DFT results

compound & symmetry & system & measured & functional & remark & result \\
\hline
GeSi3 & R-3m & - & - & DFT-PBE & - & cell length a 3.921 Å; lattice parameter c 38.38 Å \\
zinc blende Sn0.5Ge0.5 & - & (110) face, H-capped slab of thickness 10.8 Å & - & DFT-PBEsol & - & electron affinity 3.93 eV \\
zinc blende cadmium telluride & F-43m & neutral O_i center, 32-atom supercell & undoped CdTe (F-43m): band gap = 1.5 eV (bulk) & PBE0 & - & computed largest energy gap near the Fermi level 2.079 eV; computed gap between the highest occupied and lowest unoccupied levels 2.079 eV \\
InB3P2Sb2 & Pm & - & - & r2SCAN+rVV10 & - & density of electronic states g(E) within roughly 0.4 eV on either side of the Fermi level 0.261 states/eV per atom \\
CaCu4Pt & P-6m2 & - & - & revPBE & - & density of electronic states g(E) within roughly 0.4 eV on either side of the Fermi level 0.312 states/eV per atom; mixing enthalpy with respect to P6/mmm CaCu5 and P6/mmm CaPt5 -106.8 meV/atom \\
β-mercury sulfide & F-43m & (110) face, 16.6 Å thick & HgS (phase not stated): ionisation energy = 5.9 eV (photoelectric threshold) & DFT-PBE & - & IP 5.49 eV \\
GeGaSbTe4 & - & nanosheet & - & DFT-PBEsol & doubtful & electron work function 4.85 eV \\
WSSe & - & neutral V_W center in a sheet, 36-atom supercell & - & DFT-HSE06 & doubtful & electron affinity 4.67 eV \\
Cu3VSe4 (copper vanadium selenide) & P-43m & neutral v_V center, 32-atom supercell & - & DFT-r2SCAN & - & average outward breathing displacement of the defect's nearest neighbours -0.038 Å; maximum change in position of a host atom 0.103 Å \\
AuGaTe2 & P3m1 & neutral V_Te center (next to 1 Au and 3 Ga), 36-atom supercell & - & DFT-PBE & - & density of electronic states g(E) within roughly 0.4 eV on either side of the Fermi level 0.296 states/eV per atom \\
Ba2TiNbS6 & P-3m1 & - & - & DFT-r2SCAN & - & ΔE_f -1.87 eV/atom \\
rutile germanium dioxide & P42/mnm & (100) face, 13.3 Å thick & - & HSE06@PBE & - & electron affinity 6.13 eV \\
Na4OBr2 & I4/mmm & (001) face, 7.3 Å thick & - & DFT-PBE & - & IP 4.26 eV \\
MoSi2-type Hf2Cu & I4/mmm & (100) face, 7.8 Å thick & - & DFT-PBE & - & computed VBM–CBM gap 0.00 eV \\
Sc3Al & Pm-3m & (111) face, 12.6 Å thick & - & PET-OMat-S (machine-learned potential) & - & surface formation energy 1.17 J/m^2 \\
ordered Ge1.5Si1.5C & P3m1 & Sb_Ge center (next to 1 Ge and 3 Si), 1 in every 12 substituted & - & PBE+D3 & doubtful: it includes the strain energy of another functional's geometry & substitution energy 1.32 eV \\